Simulation summary

| formula | theory | thermal trap depth (1st electron) [eV] | optical ionization energy of the first trapped electron [eV] | U value of the defect [eV] |
|---|---|---|---|---|
| four-coordinate vacancy with one Mg neighbor in the polar phase of HfO2 at a relative chemical potential Δμ(O) of −4.5 eV | HSE06 | 1.93 | 3.24 | 0.277 |